Simulation summary

Calculations on Be<sub>2</sub>CoCuO<sub>4</sub> in R3m, No. 160 with r2SCAN+U yield a Γ<sub>4ph</sub>/Γ<sub>total</sub> of heat-carrying phonons at 300 K (r2SCAN+U, BTE) of 8.6 %.
With r2SCAN+U, we obtain for NiO<sub>2</sub>Zn in P4/mmm, No. 123 (temperature: 300, grain: 20) a Γ<sub>4ph</sub>/Γ<sub>total</sub> of heat-carrying phonons at 300 K (r2SCAN+U, BTE) of 12.0 % and a phonon mean free path at 50% cumulative lattice thermal conductivity at 300 K (BTE, r2SCAN+U) of 215.7 nm.